Computed values

1. CaLaGa3O7 (Cmm2, orthorhombic), (2 2 1)-oriented surface: learned potential, on a structure that it relaxed and DFT didn't adsorption energy of F by a learned potential, on a structure that it relaxed and DFT didn't -0.12 eV
2. Ti6GaGe (P-6m2, hexagonal), (0001)-oriented surface, slab: large: learned potential, on a structure that it relaxed and DFT didn't adsorption energy of F by a learned potential, on a structure that it relaxed and DFT didn't -2.80 eV
3. ScTaC (P-3m1, trigonal), (0001)-oriented surface: learned potential, on a structure that it relaxed and DFT didn't adsorption energy of F by a learned potential, on a structure that it relaxed and DFT didn't -3.28 eV
4. Ti5Cu3 (P4/mmm, tetragonal), (0 0 1)-oriented surface, slab: large: learned potential, on a structure that it relaxed and DFT didn't adsorption energy of F by a learned potential, on a structure that it relaxed and DFT didn't -2.20 eV
5. Ba2Nb5O9 (P4/mmm, tetragonal), (0 0 1)-oriented surface, slab: large: learned potential, on a structure that it relaxed and DFT didn't adsorption energy of F by a learned potential, on a structure that it relaxed and DFT didn't -2.445 eV